DFT results

At the transition-state theory with Eckart tunneling on ωB97M-V//ωB97X-D3(BJ) level, the gas-phase ligand exchange SiHCl3 + Al(N(CH3)2)3 → SiHCl2N(CH3)2 + Al(N(CH3)2)2Cl (remark: not checked against measurements; overstated, as the saddle lies below the reactants) shows a base-10 logarithm of the high-pressure-limit probability of reaction per collision at 100 °C of -3.9, a base-10 logarithm of the high-pressure-limit probability of reaction per collision at 200 °C of -4.4, a base-10 logarithm of the high-pressure-limit probability of reaction per collision at 300 °C of -4.7 and a base-10 logarithm of the high-pressure-limit probability of reaction per collision at 400 °C of -4.9. According to LAK + Boltzmann transport with a constant mean free path, Cu5Pd5B2 (F-43m, cubic) (crystal structure from r2SCAN) (remark: the same calculation in r2SCAN missed its lab check; may not be converged) has a Hall carrier density at 295 K from the absolute value of the average Hall coefficient of 1.83 ×10²² cm⁻³ and a Hall mobility per nm of mean free path at 295 K of 1.48 cm² V⁻¹ s⁻¹. According to r2SCAN+rVV10, the reaction Hf-N-H* + Ti(NMe2)4 → Hf-N-Ti(NMe2)3* + HNMe2 (next cycle's ligand exchange; following N-H* + HfCl4 → N-HfCl3* + HCl and then N-HfCl3* + NH3 → N-HfCl2(NH2)* + HCl and then N-HfCl2(NH2)* + NH3 → N-HfCl(NH2)2* + HCl and then N-HfCl(NH2)2* + NH3 → N-Hf(NH2)3* + HCl; the grafted Hf is bonded to one N and two NH2 of the surface) on β-Si3N4(0001) with 6.0 NH2 and 6.0 NH per nm² (1.50 nm² cell) has a transition-state interatomic distance of the H–N bond made in the reaction of 1.38 Å, a transition-state interatomic distance of the Ti–N bond made in the reaction of 2.08 Å, a R(N-H) in the transition-state geometry, bond broken of 1.24 Å, a R(Ti-N) in the transition-state geometry, bond broken of 2.27 Å and a lower bound on the TS imaginary frequency of 1100 cm-1. According to r2SCAN+rVV10//rev-vdW-DF2, H2_ads → 2 H_ads on Mo(110) (preadsorbed Cp, 2.3 nm⁻²) (slab area 1.75 × 10⁻¹⁴ cm² per cell) (remark: not checked against measurements; an adsorbed state may be short-lived) has a reaction energy with each species adsorbed separately of -1.15 eV. At the transition-state theory on rev-vdW-DF2//r2SCAN+rVV10 level, the reaction MoO2Cl2 → MoO2Cl* + Cl* at a full inhibitor layer of acetylacetone (enol) (bound by Hacac → C5H7O2* + ½ H2; 2.5 per nm²), less one molecule per cell, on bare ruthenium(0001) (lateral cell area 1.57 nm², under 10 Pa of gas) (remark: not checked against measurements; an upper limit; with estimated vibrations) shows a log10 γ (γ = reaction probability per collision) at 400 °C of 0.0. According to r2SCAN + T-matrix and Boltzmann transport, hafnium at the gallium position (Hf_Ga) in GaInZnO4 (R3m, rhombohedral) (ordered structure, +1 charge state, defect concentration 1×10²⁰ cm⁻³, electron-phonon scattering neglected) (remark: this method missed its lab check on dopants that give free carriers; the defect's scattering is probably a little low; the real, disordered material conducts heat much less well) has an average inverse relaxation time for phonon-defect scattering at 0.5 THz (force-constant change ΔK only) of 0.0038 ns⁻¹, an average inverse relaxation time for phonon-defect scattering at 1 THz (force-constant change ΔK only) of 0.060 ns⁻¹, an average inverse relaxation time for phonon-defect scattering at 1.5 THz (force-constant change ΔK only) of 0.32 ns⁻¹, an average inverse relaxation time for phonon-defect scattering at 2 THz (force-constant change ΔK only) of 1.1 ns⁻¹, an average inverse relaxation time for phonon-defect scattering at 3 THz (force-constant change ΔK only) of 35 ns⁻¹ and an average inverse relaxation time for phonon-defect scattering at 4 THz (force-constant change ΔK only) of 24 ns⁻¹. According to RPBE//r2SCAN+rVV10, the reaction SiHCl3(g) → SiCl3* + H* (dissociative adsorption; SiCl3 goes to the C atom and H to the Si atom) at an atom of a step's edge and the lower terrace's nearest (bare Si and bare C) on otherwise H-terminated 4H-SiC(000-1) with bilayer steps (slab model with a 2.62 nm² lateral cell) (remark: not checked against measurements) has an adsorption energy before reaction (negative if bound) of 0.39 eV, a reaction energy ΔE, separated reactants → product of -0.57 eV and an energy of the product at the best site found, relative to the separated reactants of -2.52 eV. According to ωB97M-V/SMD//B3LYP-D4 with no outer waters, [Co(C2F3O2)(H2O)5]+ (solvent: water) (octahedral, quartet, ligand bound by 1 carboxyl O; ligand, in any protonation state: trifluoroacetate) has a HOMO eigenvalue of -10.355 eV, a lowest unoccupied MO energy (orbital may be spatially diffuse) of 0.433 eV, a solvation energy from a continuum solvent model of -395.3 kJ/mol and a dipole moment (origin at the center of mass) of 23.10 D.